Simulation summary

Calculations on the reaction MoCp(CO)2(NO)* → Mo(cyclo[CCHCHCHCH])(CO)2(NO)* + H* on Mo(110) precovered with 4.6 NH per nm² (1.75 nm² of surface per periodic cell) with harmonic transition-state theory on optB88-vdW//rev-vdW-DF2 (remark: the same calculation in rev-vdW-DF2 missed its lab check on clean surfaces' barriers; an adsorbed state may be short-lived; the barrier may be far too high, as the path may not begin at the reactant's lowest pose; may be too fast, as any rise to the separated fragments isn't counted) yield a log10 of the forward rate constant in s⁻¹ (200 °C) of 2.4, a log10 of the forward rate constant in s⁻¹ (300 °C) of 4.3 and a log10 of the forward rate constant in s⁻¹ (400 °C) of 5.7.
With harmonic transition-state theory on rev-vdW-DF2, we obtain for dissociation of adsorbed CH₂N into HCN* and H* on the Ru/Si-terminated (110) surface of CsCl-type RuSi at an extra Si precoverage of 14.4 nm⁻² (0.97 nm² of surface per periodic cell) (remark: this method missed its lab check on clean surfaces' barriers) a log10 of the forward rate constant in s⁻¹ (200 °C) of -5.4, a log10 of the forward rate constant in s⁻¹ (300 °C) of -2.1 and a log10 of the forward rate constant in s⁻¹ (400 °C) of 0.2.
Calculations on hydrogen atom transfer from adsorbed 1,3-cyclohexadiene to the Rh(100) surface to leave the adsorbed CH₂CHCHCHCHCH ring (chd: 1,3-cyclohexadiene) with harmonic transition-state theory on rev-vdW-DF2 (remark: this method missed its lab check on barriers) yield a log10 of the forward rate constant in s⁻¹ (200 °C) of 12.1, a log10 of the forward rate constant in s⁻¹ (300 °C) of 12.3, a log10 of the forward rate constant in s⁻¹ (400 °C) of 12.4, a log10 of the backward rate constant in s⁻¹ (300 °C, per site at unit coverages) of 5.5 and a log10 of the reaction probability per collision from the gas (300 °C) of 0.0.
With harmonic transition-state theory on r2SCAN+rVV10//rev-vdW-DF2, we obtain for the reaction Ni(CH2CHCH)(Cp)* → Ni(Cp)* + CH2CHCH* on Al-terminated NiAl(100) (remark: the same calculation in rev-vdW-DF2 missed its lab check on barriers; an earlier saddle may be higher) a log10 of the forward rate constant in s⁻¹ (200 °C) of 11.4, a log10 of the forward rate constant in s⁻¹ (300 °C) of 11.8, a log10 of the forward rate constant in s⁻¹ (400 °C) of 12.1 and a log10 of the backward rate constant in s⁻¹ (300 °C, per site at unit coverages) of 3.5.
With harmonic transition-state theory on rev-vdW-DF2, we obtain for the dissociation of adsorbed CH₃Cl into adsorbed CH₃ and Cl on Cu(111) (remark: this method missed its lab check on barriers) a log10 of the forward rate constant in s⁻¹ (200 °C) of 5.9, a log10 of the forward rate constant in s⁻¹ (300 °C) of 7.2, a log10 of the forward rate constant in s⁻¹ (400 °C) of 8.2, a log10 of the backward rate constant in s⁻¹ (300 °C, per site at unit coverages) of 0.8 and a log10 of the reaction probability per collision from the gas (300 °C) of -4.8.
With harmonic transition-state theory on optB88-vdW//rev-vdW-DF2, we obtain for the reaction Cu(P(CH3)3)(acac)* → Cu(P(CH3)3)* + acac* on Al-terminated θ-CuAl2(001) precovered with 15.9 Al per nm² (1.83 nm² cell, acac: acetylacetonate) (remark: the same calculation in rev-vdW-DF2 missed its lab check on clean surfaces' barriers; an adsorbed state may be short-lived; the saddle has no imaginary mode on a rigid slab; may be too fast, as any rise to the separated fragments isn't counted) a log10 of the forward rate constant in s⁻¹ (200 °C) of 13.0, a log10 of the forward rate constant in s⁻¹ (300 °C) of 13.1 and a log10 of the forward rate constant in s⁻¹ (400 °C) of 13.1.
With harmonic transition-state theory on rev-vdW-DF2, we obtain for the reaction SiH3CH3* → SiH2CH3* + H* on Co/Si-terminated CoSi(100) precovered with 3.4 CH2CHCH2 per nm² (1.17 nm² cell) (remark: this method missed its lab check on clean surfaces' barriers; the layer rearranges into a higher form than its reference, and a lower one may exist; the barrier may be too high, as the path starts above the reactants' lowest state) a log10 of the forward rate constant in s⁻¹ (200 °C) of 9.7, a log10 of the forward rate constant in s⁻¹ (300 °C) of 10.3, a log10 of the forward rate constant in s⁻¹ (400 °C) of 10.7 and a log10 of the backward rate constant in s⁻¹ (300 °C, per site at unit coverages) of 10.3.
Calculations on scission of surface-bound Al(CH₃)₃ into surface-bound Al(CH₃)₂ and CH₃ on Ru(0001) predosed with Cl to 5.9 atoms/nm² (1.02 nm² of surface per periodic cell) with harmonic transition-state theory on rev-vdW-DF2 (remark: this method missed its lab check on clean surfaces' barriers; may be too fast, as any rise to the separated fragments isn't counted) yield a log10 of the forward rate constant in s⁻¹ (200 °C) of 11.5, a log10 of the forward rate constant in s⁻¹ (300 °C) of 11.8, a log10 of the forward rate constant in s⁻¹ (400 °C) of 11.9 and a log10 of the reaction probability per collision from the gas (300 °C, if the layer doesn't block it) of 0.0.
Calculations on the dissociation of adsorbed CH₃C(CH₂)(CH₃)NH₂ into adsorbed CH₃C(CH)(CH₃)NH₂ and H on Co(0001) with harmonic transition-state theory on RPBE//rev-vdW-DF2 yield a log10 of the forward rate constant in s⁻¹ (200 °C) of 8.7, a log10 of the forward rate constant in s⁻¹ (300 °C) of 9.5, a log10 of the forward rate constant in s⁻¹ (400 °C) of 10.1 and a log10 of the backward rate constant in s⁻¹ (300 °C, per site at unit coverages) of 7.5.
With harmonic transition-state theory on RPBE//rev-vdW-DF2, we obtain for bond cleavage in adsorbed SiBr₃N(CH₃)₂ yielding SiBr₂N(CH₃)₂* + Br* on the Mo/Si termination of tetragonal MoSi₂(110) (remark: an adsorbate has partly split; further bonds break past the saddle) a log10 of the forward rate constant in s⁻¹ (200 °C) of 6.5, a log10 of the forward rate constant in s⁻¹ (300 °C) of 7.2 and a log10 of the forward rate constant in s⁻¹ (400 °C) of 7.8.
Calculations on the reaction Co(acac)2* → Co(CH3C(O)CHC(CH2)O)(acac)* + H* on Si-terminated CoSi2(111) precovered with 5.4 Cl per nm² (1.49 nm² cell, acac: acetylacetonate) with harmonic transition-state theory on RPBE//rev-vdW-DF2 (remark: may be too fast, as any rise to the separated fragments isn't counted) yield a log10 of the forward rate constant in s⁻¹ (200 °C) of -0.6, a log10 of the forward rate constant in s⁻¹ (300 °C) of 1.5, a log10 of the forward rate constant in s⁻¹ (400 °C) of 2.9 and a log10 of the reaction probability per collision from the gas (300 °C, if the layer doesn't block it) of -18.5.
With harmonic transition-state theory on r2SCAN+rVV10//rev-vdW-DF2, we obtain for the surface reaction CH₂CCH₂* + O* ⟶ CH₂CCH* + OH* on the Pt(111) slab (remark: the same calculation in rev-vdW-DF2 missed its lab check on barriers) a log10 of the forward rate constant in s⁻¹ (200 °C, per site at unit coverages) of -0.9, a log10 of the forward rate constant in s⁻¹ (300 °C, per site at unit coverages) of 1.5, a log10 of the forward rate constant in s⁻¹ (400 °C, per site at unit coverages) of 3.2 and a log10 of the backward rate constant in s⁻¹ (300 °C, per site at unit coverages) of 1.9.
With harmonic transition-state theory on rev-vdW-DF2, we obtain for the reaction Hf(CH3)2Cp2* → Hf(CH3)Cp2* + CH3* on Si-terminated HfSi(210) (axes b < c < a) (remark: this method missed its lab check on barriers; the barrier may be too low, as DFT didn't follow the whole path) a log10 of the forward rate constant in s⁻¹ (200 °C) of 4.3, a log10 of the forward rate constant in s⁻¹ (300 °C) of 5.6, a log10 of the forward rate constant in s⁻¹ (400 °C) of 6.5, a log10 of the backward rate constant in s⁻¹ (300 °C, per site at unit coverages) of 3.0 and a log10 of the reaction probability per collision from the gas (300 °C) of -1.7.
Calculations on the reaction HfCpNCl* → HfCpN* + Cl* on Hf/N-terminated HfN(100) with harmonic transition-state theory on r2SCAN+rVV10//rev-vdW-DF2 (remark: the same calculation in rev-vdW-DF2 missed its lab check on barriers) yield a log10 of the forward rate constant in s⁻¹ (200 °C) of 5.4, a log10 of the forward rate constant in s⁻¹ (300 °C) of 6.7, a log10 of the forward rate constant in s⁻¹ (400 °C) of 7.6 and a log10 of the backward rate constant in s⁻¹ (300 °C, per site at unit coverages) of 8.3.
With harmonic transition-state theory on rev-vdW-DF2, we obtain for the surface step Rh(CH₂CHCH₂)(CO)₂(ads) → Rh(CO)₂(ads) + CH₂CHCH₂(ads) on Al/Rh-terminated RhAl(110) with a preadsorbed H coverage of 7.9 nm⁻² (1.01 nm² of surface per periodic cell) (remark: this method missed its lab check on clean surfaces' barriers; the surface itself rearranges; the layer rearranges into a higher form than its reference, and a lower one may exist; may be too fast, as any rise to the separated fragments isn't counted) a log10 of the forward rate constant in s⁻¹ (200 °C) of -6.1, a log10 of the forward rate constant in s⁻¹ (300 °C) of -2.7, a log10 of the forward rate constant in s⁻¹ (400 °C) of -0.3 and a log10 of the reaction probability per collision from the gas (300 °C, if the layer doesn't block it) of -2.4.
With harmonic transition-state theory on optB88-vdW//rev-vdW-DF2, we obtain for Al(C₂H₅)₃F* splitting into Al(C₂H₅)₂F* and C₂H₅* on the (110) facet of D0₂₃-ZrAl₃, Al-terminated (remark: the same calculation in rev-vdW-DF2 missed its lab check on barriers) a log10 of the forward rate constant in s⁻¹ (200 °C) of 7.4, a log10 of the forward rate constant in s⁻¹ (300 °C) of 8.5, a log10 of the forward rate constant in s⁻¹ (400 °C) of 9.2 and a log10 of the backward rate constant in s⁻¹ (300 °C, per site at unit coverages) of 6.2.
Calculations on the reaction AlH2(EtCp)* → AlH(EtCp)* + H* on Al/Co-terminated CoAl(110) with harmonic transition-state theory on r2SCAN+rVV10//rev-vdW-DF2 (remark: the same calculation in rev-vdW-DF2 missed its lab check on barriers; an adsorbate's ring lies on the surface, and has nearly left its metal; the slab's lower magnetic state isn't used) yield a log10 of the forward rate constant in s⁻¹ (200 °C) of 12.8, a log10 of the forward rate constant in s⁻¹ (300 °C) of 12.8, a log10 of the forward rate constant in s⁻¹ (400 °C) of 12.9 and a log10 of the backward rate constant in s⁻¹ (300 °C, per site at unit coverages) of 12.4.
Calculations on the reaction TiCp2* → Ti(Cp)* + (Cp)* on Si/Ti-terminated C54-TiSi2(131) (axes a < b < c) with harmonic transition-state theory on rev-vdW-DF2 (remark: this method missed its lab check on barriers; an adsorbate's ring lies on the surface, and has nearly left its metal) yield a log10 of the forward rate constant in s⁻¹ (200 °C) of 4.7, a log10 of the forward rate constant in s⁻¹ (300 °C) of 6.1 and a log10 of the forward rate constant in s⁻¹ (400 °C) of 7.1.
Calculations on CH₃OH(a) → CH₃O(a) + H(a) on the Ir(211) surface with a preadsorbed fluorine density of 12.8 atoms/nm² (1.09 nm² of surface per periodic cell) with harmonic transition-state theory on optB88-vdW//rev-vdW-DF2 (remark: the same calculation in rev-vdW-DF2 missed its lab check on clean surfaces' barriers; the barrier may be far too high, as the path may not begin at the reactant's lowest pose) yield a log10 of the forward rate constant in s⁻¹ (200 °C) of -5.6, a log10 of the forward rate constant in s⁻¹ (300 °C) of -2.4 and a log10 of the forward rate constant in s⁻¹ (400 °C) of -0.1.
With harmonic transition-state theory on rev-vdW-DF2, we obtain for the reaction Zr(MeCp)* + H* → Zr* + MeCpH* on Si-terminated ZrSi2(021) (axes c < a < b) (MeCpH: 1-methylcyclopentadiene) (remark: this method missed its lab check on barriers; the path's real top is probably higher; only an estimate, as no saddle converged) a log10 of the forward rate constant in s⁻¹ (200 °C, per site at unit coverages) of -19.3, a log10 of the forward rate constant in s⁻¹ (300 °C, per site at unit coverages) of -13.4, a log10 of the forward rate constant in s⁻¹ (400 °C, per site at unit coverages) of -9.3 and a log10 of the backward rate constant in s⁻¹ (300 °C, per site at unit coverages) of 5.8.
Calculations on the reaction Pt(MeCp)(CH3)2* → Pt(MeCp)(CH3)* + CH3* on Si-terminated PtSi(011) (axes b < a < c) with harmonic transition-state theory on optB88-vdW//rev-vdW-DF2 (remark: the same calculation in rev-vdW-DF2 missed its lab check on barriers) yield a log10 of the forward rate constant in s⁻¹ (200 °C) of 6.1, a log10 of the forward rate constant in s⁻¹ (300 °C) of 7.2, a log10 of the forward rate constant in s⁻¹ (400 °C) of 8.0 and a log10 of the backward rate constant in s⁻¹ (300 °C, per site at unit coverages) of -3.7.
With harmonic transition-state theory on optB88-vdW//rev-vdW-DF2, we obtain for the reaction Ru(tmm)(CO)3* → Ru(CO)3* + tmm* on Al-terminated RuAl(100) precovered with 6.2 CH3 per nm² (1.61 nm² cell, tmm: trimethylenemethane) (remark: the same calculation in rev-vdW-DF2 missed its lab check on clean surfaces' barriers; a lower path may have been missed; DFT didn't follow the whole path; the saddle is mainly another motion than the bond's breaking; may be too fast, as any rise to the separated fragments isn't counted) a log10 of the forward rate constant in s⁻¹ (200 °C) of -3.9, a log10 of the forward rate constant in s⁻¹ (300 °C) of -1.2, a log10 of the forward rate constant in s⁻¹ (400 °C) of 0.6 and a log10 of the reaction probability per collision from the gas (300 °C, if the layer doesn't block it) of -12.2.
With harmonic transition-state theory on r2SCAN+rVV10//rev-vdW-DF2, we obtain for COOH* → CO₂* + H* on Al/Cu-terminated η2-CuAl(001) (axes b < c < a) (remark: the same calculation in rev-vdW-DF2 missed its lab check on barriers) a log10 of the forward rate constant in s⁻¹ (200 °C) of 2.9, a log10 of the forward rate constant in s⁻¹ (300 °C) of 4.6, a log10 of the forward rate constant in s⁻¹ (400 °C) of 5.8 and a log10 of the backward rate constant in s⁻¹ (300 °C, per site at unit coverages) of -0.2.
With harmonic transition-state theory on RPBE//rev-vdW-DF2, we obtain for the reaction Si3H8* → SiH3SiHSiH3* + H* on Ni/Si-terminated NiSi(111) precovered with 1.9 (Cp) per nm² (1.54 nm² cell) (remark: the saddle has no imaginary mode on a rigid slab; getting through the layer probably has a higher barrier; the reactant is unbound in this method, so this means little) a log10 of the forward rate constant in s⁻¹ (200 °C) of 9.8, a log10 of the forward rate constant in s⁻¹ (300 °C) of 10.1 and a log10 of the forward rate constant in s⁻¹ (400 °C) of 10.3.